Calculated properties

When an O atom (bonded to 4 In; 3.00 Å from the defect) at interstitial H (charge -1; as a hydroxyl; nearest metals In at 2.5 Å, Zn at 2.6 Å, In at 2.7 Å, In at 2.7 Å and In at 3.0 Å) in amorphous In-Ga-Zn-O (In:Ga:Zn = 4:1:1) is calculated with DFT (r2SCAN) (remark: such values missed their lab check; a learned potential made the glass; it may ionize in a larger cell; metals trap two of the electrons, and in HSE06 such forms are almost never as stable as charge +1), the ¹⁷O NMR quadrupolar coupling parameter C_Q is 3.01 MHz and the η_Q is 0.20. When H atom adsorption on the (111) surface of platinum (Pt) in Fm3̄m (unreconstructed, with the A step (close-packed, with a square microfacet), on the vicinal (557) surface with terraces 13.6 Å wide, one H per 8.3 Å of step, with H at the step, in an fcc hollow, bonded to 2 Pt of the terrace and 1 Pt of the step's edge) is calculated with DFT-PBEsol (remark: not checked against measurements; on a coarse k-mesh; may be a saddle), the relative energy ΔE with respect to the preferred site at the step is 0.25 eV. We ran HSE06 on r2SCAN geometries on an O atom (bonded to 2 In and 1 Ga; 2.61 Å from the defect) at an O vacancy holding one H (charge +1; as H on metal; the missing O was bonded to 3 In and 1 Ga; nearest metals In at 2.0 Å, In at 2.2 Å, In at 2.3 Å, Ga at 2.8 Å and Zn at 3.2 Å) in amorphous In-Ga-Zn-O (In:Ga:Zn = 3:1:2) (remark: such values missed their lab check; a learned potential made the glass) and found that its ¹⁷O NMR quadrupolar coupling parameter C_Q is 4.93 MHz. We ran detailed balance with unit sticking on RPBE//rev-vdW-DF2 on CH₃C(O)NCH₂ adsorbed on the Ni (111) facet (remark: the same calculation in rev-vdW-DF2 missed its lab check on binding energies) and found that its lg(k_des/s⁻¹) at T = 200 °C is 10.5, its lg(k_des/s⁻¹) at T = 300 °C is 11.9 and its lg(k_des/s⁻¹) at T = 400 °C is 12.9.